Computed values

1. Sn$_{2}$Te$_{5}$(100) surface (C2/m, #12), 17.5-Å-thick slab: SCAN E$_{vac}$ − E$_{VBM}$ 4.8 eV
2. ZnCrSF$_{5}$ (P1, #1): r²SCAN+rVV10 maximum local spin moment 2.541 μB
3. GaVO$_{3}$(010) surface (Cmcm, #63), 6.0-Å-thick slab: DFT (r2SCAN) (remark: not the ground state) net magnetization 0.4 μ_B/atom
4. Rb2MoO2S2 (C2/c), (001) surface, 12.7 Å film: hybrid DFT (HSE06) E$_{vac}$ − E$_{VBM}$ 6.3 eV